First-principles data

Calculations on an H atom (of a hydroxyl; nearest O at 0.990 and 1.66 Å; its O has Zn at 2.02 Å (which has 4 O), In at 2.21 Å (6 O), Zn at 2.27 Å (5 O)) at interstitial H (charge +1; as a hydroxyl; nearest metals Zn at 2.4 Å, In at 2.5 Å, Zn at 2.6 Å, In at 2.6 Å and In at 2.7 Å) in amorphous oxide of In and Zn in the atomic ratio 1:1 with LAK on r2SCAN geometries (remark: such values missed their lab check, which had only other elements; a learned potential made the glass) yield a ²H quadrupole coupling constant C_Q of 0.211 MHz and an electric-field-gradient (EFG) asymmetry η of 0.09.
With r2SCAN meta-GGA, we obtain for an H atom (of a hydroxyl; nearest O at 0.969 and 2.38 Å; its O has Ga at 1.85 Å (which has 4 O), Ga at 1.94 Å (5 O)) at interstitial H (charge -1; as a hydroxyl; nearest metals Ga at 2.4 Å, Ga at 2.4 Å, Ga at 2.8 Å, Ga at 3.0 Å and Ga at 3.3 Å) in Ga2O3 in the amorphous phase (remark: such values missed their lab check, which had only other elements; a learned potential made the glass; metals trap two of the electrons, and in HSE06 such forms are almost never as stable as charge +1; includes a lasting rearrangement of the glass) a ²H quadrupole coupling constant C_Q of 0.286 MHz and an electric-field-gradient (EFG) asymmetry η of 0.08.